{"formula": "TS for the homogeneous vapor-phase exchange of ligands that converts Sn(CH3)Cl3 and Al(CH3)3 into Sn(CH3)2Cl2 and Al(CH3)2Cl", "case": "singlet pathway", "xc": "ωB97X-D3(BJ)", "imag. freq. (abs. value) [cm⁻¹]": 60, "net Hirshfeld charge on the first reactant moiety [e]": -0.03}
{"formula": "transition state of the gas-phase protolysis Ti(CH3)2Cp2 + N2H4 → Ti(NH2NH)(CH3)2Cp + CpH", "case": "singlet pathway", "xc": "ωB97X-D3(BJ)", "imag. freq. (abs. value) [cm⁻¹]": 1426, "net Hirshfeld charge on the first reactant moiety [e]": -0.26}
{"formula": "TS of the silylation GeH4(g) + SiH2Cl2(g) → GeH3SiHCl2(g) + H2(g)", "case": "singlet pathway", "xc": "ωB97X-D3(BJ)", "imag. freq. (abs. value) [cm⁻¹]": 1309, "r(H–Si) for the extra bond linking the two reactants [Å]": 1.59, "Mayer bond order of the additional H–Si bond between the two reactants": 0.43, "net Hirshfeld charge on the first reactant moiety [e]": 0.13}
{"formula": "transition state of the gas-phase ligand exchange Ru(Me-amd)2(CO)2 + SiH2I2 → Ru(Me-amd)I(CO)2 + SiH2IN(C(CH3)(NCH3))(CH3)", "case": "singlet path; Me-amd: N,N'-dimethylacetamidinate", "xc": "ωB97X-D3(BJ)", "imag. freq. (abs. value) [cm⁻¹]": 124, "r(Ru–Si) for the extra bond linking the two reactants [Å]": 3.06, "Mayer bond order of the additional Ru–Si bond between the two reactants": 0.15, "r(Ru–H) for the extra bond linking the two reactants [Å]": 2.20, "Mayer bond order of the additional Ru–H bond between the two reactants": 0.13, "net Hirshfeld charge on the first reactant moiety [e]": 0.42}
{"formula": "transition state of the gas-phase reaction Hf(CH3O)(MeCp)2(CH3) + HOSiH2OSiH2OH → Hf(OSiH2OSiH2OH)(MeCp)2(CH3) + CH3OH", "case": "singlet path; path: proton relay through the neighboring OH; second reactant: a molecular model of a pair of neighbouring silanols; surface modeled: silica", "xc": "ωB97X-D3(BJ)", "imag. freq. (abs. value) [cm⁻¹]": 499, "net Hirshfeld charge on the first reactant moiety [e]": 0.14}
{"formula": "the transition state of the gas-phase protolysis NbH3Cp2 + N2H4 → NbH3(NH2NH)Cp + CpH", "case": "singlet path", "xc": "ωB97X-D3(BJ)", "imag. freq. (abs. value) [cm⁻¹]": 1123, "net Hirshfeld charge on the first reactant moiety [e]": -0.15}
{"formula": "TS of the oxidative addition CoCl2(g) + SiH2Cl2(g) → Co(SiH2Cl)Cl3(g)", "case": "sextet path", "xc": "ωB97X-D3(BJ)", "imag. freq. (abs. value) [cm⁻¹]": 50, "net Hirshfeld charge on the first reactant moiety [e]": -0.08, "net unpaired spin population on the atoms from the first reactant": 4.68}
{"formula": "the transition state of the gas-phase protolysis ZrCl4 + (CH3)3CNH2 → Zr((CH3)3CNH)Cl3 + HCl", "case": "singlet path", "xc": "ωB97X-D3(BJ)", "imag. freq. (abs. value) [cm⁻¹]": 122, "net Hirshfeld charge on the first reactant moiety [e]": -0.08}
{"formula": "TS of the addition reaction VOCl3(g) + HI(g) → V(OH)Cl3I(g)", "case": "singlet pathway", "xc": "ωB97X-D3(BJ)", "imag. freq. (abs. value) [cm⁻¹]": 961, "net Hirshfeld charge on the first reactant moiety [e]": 0.02}
{"formula": "TS of the protolysis GaFI2(g) + HI(g) → GaI3(g) + HF(g)", "case": "singlet pathway", "xc": "ωB97X-D3(BJ)", "imag. freq. (abs. value) [cm⁻¹]": 579, "net Hirshfeld charge on the first reactant moiety [e]": -0.15}
{"formula": "TS of the gas-phase protonolysis WOF4 + (CH3)2NNH2 → WO(CH3N(CH3)NH)F3 + HF", "case": "singlet pathway", "xc": "ωB97X-D3(BJ)", "imag. freq. (abs. value) [cm⁻¹]": 612, "net Hirshfeld charge on the first reactant moiety [e]": -0.41}
{"formula": "TS for the homogeneous vapor-phase exchange of ligands that converts YCl3 and SiH2I2 into YCl2I and SiH2ClI", "case": "singlet pathway", "xc": "ωB97X-D3(BJ)", "imag. freq. (abs. value) [cm⁻¹]": 136, "net Hirshfeld charge on the first reactant moiety [e]": -0.06}
{"formula": "transition state of the gas-phase oxidative addition Ru(PhEt) + PH3 → RuH(PhEt)(PH2)", "case": "singlet path; PhEt: ethylbenzene", "xc": "ωB97X-D3(BJ)", "imag. freq. (abs. value) [cm⁻¹]": 163, "net Hirshfeld charge on the first reactant moiety [e]": 0.03}
{"formula": "the transition state of the gas-phase protolysis Sn(CH3)4 + N2H4 → Sn(NH2NH)(CH3)3 + CH4", "case": "singlet path", "xc": "ωB97X-D3(BJ)", "imag. freq. (abs. value) [cm⁻¹]": 1012, "net Hirshfeld charge on the first reactant moiety [e]": -0.10}
{"formula": "the transition state of the gas-phase ligand exchange WHCl4 + SiH4 → WH2Cl3 + SiH3Cl", "case": "doublet path", "xc": "ωB97X-V", "imag. freq. (abs. value) [cm⁻¹]": 205, "r(W–Si) for the extra bond linking the two reactants [Å]": 3.07, "Mayer bond order of the additional W–Si bond between the two reactants": 0.23, "r(Cl–Si) for the extra bond linking the two reactants [Å]": 2.99, "Mayer bond order of the additional Cl–Si bond between the two reactants": 0.12, "net Hirshfeld charge on the first reactant moiety [e]": -0.05}
{"formula": "transition state of the gas-phase abstraction Co(tmeda)Cl2 + NH2 → Co(CH3N(CH3)CH2CHN(CH3)CH3)Cl2 + NH3", "case": "triplet path; tmeda: tetramethylethylenediamine", "xc": "ωB97X-D3(BJ)", "remark": "spin-contaminated", "imag. freq. (abs. value) [cm⁻¹]": 429, "r(Co–N) for the extra bond linking the two reactants [Å]": 2.02, "Mayer bond order of the additional Co–N bond between the two reactants": 0.44, "net Hirshfeld charge on the first reactant moiety [e]": -0.09, "net unpaired spin population on the atoms from the first reactant": 2.53}